aqueous-phase [Sb(C₁₀H₁₃N₂O₈)], roughly square pyramidal, singlet, ligand bound by 2 amine N and 3 carboxyl O, protonated at carboxyl O; ligand, in any protonation state: ethylenediaminetetraacetate by ωB97M-V/SMD//B3LYP-D4 with no outer waters → lowest antimony–carboxyl oxygen Wiberg bond order 0.40, Sb–O(ligand carboxyl) Wiberg bond order (max.) 0.43, lowest Sb–N_amine Wiberg bond index 0.35, maximal Wiberg bond index from Sb to a ligand amine N atom 0.41